* interstitial N at the coincidence interface of B20 CoSi(001) with N-terminated TiN(111), most stable site, one solute atom per 1.15 nm², matched at 6:15 surface cells, rotated by 0°, TiN strained by 1.5% and -2.4%: DFT-r2SCAN (remark: an idealized interface, with no sites tried inside the TiN; may not be fully relaxed; the host has moments that may be an artifact; the interface was relaxed in a higher electronic state) shortest N-Si distance from the solute 1.74 Å, shortest N-Co distance from the solute 1.91 Å, Bader charge of the N solute -2.02 e, Voronoi volume of the N solute 8.9 Å³
* N at the Ru(0001)/Si-terminated 3C-SiC(111) coincidence interface, lowest-energy site, one solute atom per 0.76 nm², 4:3 surface unit cell match, twist angle 30°, SiC strain 1.4% and 1.4%: DFT-r2SCAN (remark: an idealized interface, with no sites tried inside the SiC) shortest N-Si distance from the solute 1.75 Å, shortest N-Ru distance from the solute 1.89 Å, Bader charge of the N solute -1.43 e, Voronoi volume of the N solute 9.9 Å³
* N interstitial in the (211) twin boundary of WSi$_2$ with the C11b structure, lowest-energy site, one solute atom per 0.85 nm²: DFT-r2SCAN shortest N-Si distance from the solute 1.75 Å, shortest N-W distance from the solute 2.03 Å, Bader charge of the N solute -2.36 e, Voronoi volume of the N solute 9.3 Å³
* interstitial N at the metastable form of the coincidence interface of tetragonal MoSi2(110) with O-terminated α-quartz SiO2(0001), lowest-energy site, one solute atom per 1.59 nm², 9:7 surface unit cell match, twist angle 19°, SiO$_2$ strain 4.4% and 4%: DFT-r2SCAN (remark: an idealized interface, with no sites tried inside the SiO2; the partner has distorted; the clean interface may be only metastable; may not be fully relaxed; the host has moments that may be an artifact) shortest N-Si distance from the solute 1.73 Å, shortest N-Mo distance from the solute 2.33 Å, Bader charge of the N solute -2.09 e, Voronoi volume of the N solute 15.5 Å³
* N at the coincidence interface of Ir(111) with Si-terminated 3C-SiC(111), most stable site, one solute atom per 0.77 nm², matched at 4:3 surface cells, rotated by 30°, SiC strained by 1.9% and 1.9%: DFT-r2SCAN (remark: an idealized interface, with no sites tried inside the SiC) shortest N-Si distance from the solute 1.74 Å, shortest N-Ir distance from the solute 1.93 Å, Bader charge of the N solute -1.36 e, Hirshfeld magnetic moment of the N solute 0.00 μB, Voronoi volume of the N solute 10.0 Å³
* interstitial N at the coincidence interface of C54 TiSi2(001) with Ru(0001), most stable site, one solute atom per 0.79 nm², matched at 1:3 surface cells, rotated by 29.9°, Ru strained by 2% and 1.4%, with a the shortest axis and c the longest: DFT-r2SCAN (remark: an idealized interface, with no sites tried inside the Ru) shortest N-Si distance from the solute 1.78 Å, shortest N-Ti distance from the solute 1.95 Å, shortest N-Ru distance from the solute 2.17 Å, Bader charge of the N solute -2.11 e, Voronoi volume of the N solute 9.2 Å³
* interstitial N at the coincidence interface of Si-terminated NiSi2(111) with Ta-terminated WC-type TaN(0001), most stable site, one solute atom per 0.88 nm², matched at 7:12 surface cells, rotated by 10.9°, TaN strained by -1% and -1%: DFT-r2SCAN (remark: an idealized interface, with no sites tried inside the TaN) shortest N-Si distance from the solute 1.74 Å, shortest N-Ni distance from the solute 2.03 Å, shortest N-Ta distance from the solute 2.04 Å, Bader charge of the N solute -1.91 e, Voronoi volume of the N solute 10.1 Å³